Simulation summary

Q: What does LDA give for MgHg3SSe3 [P3m1] (remark: without LO-TO splitting)?
A: The top zone-centre optical mode is 306 1/cm.

Task: estimate the MACE-MPA-0 (machine-learned potential) result for NiPt5Zn4 [P4/mmm] (remark: without LO-TO splitting).
Answer: top zone-centre optical mode 207 1/cm